Calculated properties

formula  system  method  nitrogen-14 hyperfine interaction tensor eigenvalue closest to zero [MHz]  ¹⁴N principal hyperfine coupling constant (middle by magnitude) [MHz]  ¹⁴N hyperfine A-tensor eigenvalue with the largest absolute value [MHz]  core spin-polarisation contribution to the ¹⁴N Fermi contact term [MHz]
gallium(III) nitride (GaN)  indium-for-gallium substitution complexed with an iron-for-gallium substitution (In_Ga–Fe_Ga), charge +1, spin 2, about Cs symmetry, nucleus: N with 1 Fe at 1.94 Å and 3 Ga at 1.98 to 1.99 Å, 1.94 Å from the atom with the most spin  HSE06  2.90  5.34  7.45  -0.93
β-silicon nitride  rhenium-for-silicon substitution (Re_Si), charge +2, spin 1/2, about Cs symmetry, nucleus: N with 2 Si at 1.77 to 1.79 Å and 1 Re at 1.85 Å, 1.85 Å from the atom with the most spin  HSE06  0.28  -5.52  -7.49  -0.04